First-principles data

With rev-vdW-DF2, we obtain for MeCpH adsorbed on Si-terminated HfSi(210) (axes b < c < a) (MeCpH: 1-methylcyclopentadiene) (remark: this method missed its lab check on binding energies) a free energy of adsorption with harmonic vibrational contributions at 200 °C and 10 Pa of 0.14 eV, a free energy of adsorption with harmonic vibrational contributions at 300 °C and 10 Pa of 0.43 eV and a free energy of adsorption with harmonic vibrational contributions at 400 °C and 10 Pa of 0.71 eV. With HSE06 on r²SCAN geometries, we obtain for an O atom (bonded to 3 In and 1 Ga at 1.86 to 2.40 Å) in amorphous oxide with a metal composition of In:Ga:Zn = 3:2:1 (defect-free, quenched sample 5) (remark: such values missed their lab check; a learned potential made the glass) a nuclear quadrupole coupling constant C_Q of ¹⁷O of 2.70 MHz. With RPBE on rescaled r²SCAN geometries, we obtain for a free-standing 0.68 nm thick (111) film of ScAl (space group Pm-3m) (7 atomic layers, both faces Al-terminated) (remark: this method missed its lab check on elements' work functions) an electron work function of 4.53 eV. With transition-state theory on RPBE with r²SCAN+rVV10's prefactor, we obtain for Ti adatom at a close-packed W(110) step (remark: the same calculation in r2SCAN+rVV10 missed its lab check on barriers) a k_hop,down per path (T = 25 °C) of 2.4e-12 s⁻¹, a k_hop,down per path (T = 100 °C) of 1.8e-07 s⁻¹, a k_hop,down per path (T = 250 °C) of 0.065 s⁻¹ and a k_hop,down per path (T = 400 °C) of 78 s⁻¹. Calculations on Sb on Hf's site in HfZrO4 (space group Pc) (net spin 1 μB at charge -4 and 0 μB at charge -5) with HSE06 (remark: one charge is never the lowest (negative U); the same atoms are lower as another defect; an unsure charge correction; the host also self-traps holes; such values missed their lab check) yield a spectral width of the emission at T = 0 K (h⁺ capture, initial q = -5) of 0.43 eV. Calculations on Ti replacing Hf complexed with the H interstitial in hafnium(IV) silicate (space group I41/amd, No. 141) (charge 0, spin 1/2, about C1 symmetry) with HSE06 yield a total hydrogen spin population of 0.01 electrons, a total hafnium spin population of 0.00 electrons, a total oxygen spin population of 0.07 electrons, a total silicon spin population of 0.01 electrons and a total titanium spin population of 0.92 electrons. Calculations on N replacing P complexed with Si replacing Ga in zinc-blende gallium monophosphide (charge 0, spin 1/2, about Cs symmetry, nucleus: Ga with 4 P at 2.36 to 2.38 Å, 7.37 Å from the atom with the most spin, mean of 2 alike) with HSE06 (remark: probably depends on the cell's size; the isotropic part lacks core polarization) yield a ⁶⁹Ga isotropic hyperfine coupling of 114 MHz and an anisotropic part (A∥ − a_iso)/2 of the ⁶⁹Ga hyperfine interaction of 2.72 MHz. Calculations on an H atom (neighbours In at 1.89 Å (which has 5 O), In at 1.98 Å (5 O); nearest O at 2.74 and 2.77 Å) at an O vacancy holding one H (charge +1; as H on metal; the missing O was bonded to 4 In; nearest metals In at 2.3 Å, In at 2.4 Å, In at 2.5 Å, In at 2.6 Å and In at 3.5 Å) in glassy In2O3 with r2SCAN (remark: such values missed their lab check, which had only other elements; a learned potential made the glass) yield a quadrupolar coupling C_Q(²H) of 0.060 MHz and a η (EFG) of 0.07. With PBEsol, we obtain for P42/nmc tetragonal HfO2, Ho on 6.25% of cation sites, compensating O vacancies on 1.56% of O sites (stress-free, one quasi-random Hf30Ho2O63 cell) (remark: the same calculation in r2SCAN+rVV10 missed its lab check) a relative energy (polar Pca2_1 phase = 0) of 37.7 meV per formula unit. With HSE06 ΔSCF on r²SCAN+rVV10 geometries, we obtain for a Ga atom (in C4H10GaO; bonded to O and C, and to 2 O of the surface) of the adsorbed product of the step O-GaEt2* + N2O → O-GaEt(OEt)* + N2 (earlier: GaEt3 binds at O-H and loses Et as C2H6) on hydroxylated β-Ga2O3(010) surface with 5.8 terminal and 5.8 bridging OH groups per nm² (coverage 0.73 per nm²) (remark: its lab check passed, but had no case like this; its calibration, in a metal, may not carry over; the product may have lower forms) a Ga 2p3/2 core ionization energy (relative to the vacuum level of the surface with no adsorbate, calibrated using one experimental peak) of 1123.03 eV. With HISS, we obtain for P on Si's site next to a vacancy of Si in 4H-SiC (space group P63mc) (on the hexagonal site of Si and the quasi-cubic site of Si, net spin 2 μB at charge +1 and 3 μB at charge 0, in a metastable form at charge +1) (remark: the same atoms are lower as another defect; may be a broken-symmetry spin state; the spin is unsure; this method missed its lab check) a donor level (+/0) above E_v of 1.19 eV and a donor level (+/0) below E_c of 2.49 eV. Calculations on Cl/Cu(100) (1.7 Cl atoms/nm², most stable site) with rev-vdW-DF2 yield a lowest of the three Cl normal-mode frequencies in a rigid host of 39 1/cm, a ν_mid(Cl) (middle of 3 modes, fixed host) of 74 1/cm and a ν_max(Cl) (highest of 3 modes, fixed host) of 186 1/cm. With r2SCAN, we obtain for cleavage through a sheet of Mn on Ru sites in the (0001) plane of elemental ruthenium (space group P63/mmc, No. 194) (3.95 Mn per nm² or 1 per 4 primitive cells of the plane, neutral cell, cut between atomic planes 2.13 Å apart) (remark: r2SCAN probably overstates the clean faces' magnetism) a rigid decohesion energy at an opening of 2.2 Å of 5.021 J/m2 and a decohesion energy for complete rigid separation of 5.523 J/m2. With LC-ωPBE-D3(BJ)/SMD//B3LYP-D4, we obtain for Si–Si bond cleavage in the silicon cluster model SiH2(OH)-SiH3 by HF2⁻ in the presence of NH4⁺ in aqueous solution (3 further explicit waters, etchant at 1 mol/L, its parts already together, associative path) (remark: this method missed its lab check; the change with temperature is unreliable; rough, as its top isn't a saddle) a log10 k (Eyring, per bond, k in s⁻¹, 80 °C, 1 M preassociated etchant) of -1.9. With ωB97M-V//r²SCAN+rVV10, we obtain for the ligand transfer F* + B(OCH3)3 → OCH3* + BF(OCH3)2, which hands OCH3 to a top Zn atom (originally bonded to 4 F and 1 O) on (10-10) surface of fluorinated wurtzite-type ZnO, 11.9 F atoms/nm² (1.34 nm² cell) (remark: r2SCAN+rVV10 missed its lab check on barriers; a higher saddle may lie on the way; a lower path may exist; the saddle covers only a later part of the step; the surface is metastable, as it has a lower form) a relative energy of the transition state, with the separated reactants as zero of -0.61 eV. Calculations on O replacing N complexed with a vacancy on the B sublattice in h-boron nitride (space group P63/mmc, No. 194) (at the measured lattice, charge 0, spin 1, about C2v symmetry, nucleus: B with 3 N at 1.40 to 1.46 Å, 1.4 Å from the atom with the most spin, mean of 2 alike) with DD-PBE0 on HSE06 geometries yield an a_iso(¹¹B) of -6.43 MHz, a ¹¹B anisotropic hyperfine constant b (A∥ = a + 2b) of 3.61 MHz, a ¹¹B nuclear quadrupole coupling eQV_zz/h of 3.51 MHz and a N↑ − N↓ in the atom's Voronoi cell of 0.003 electrons.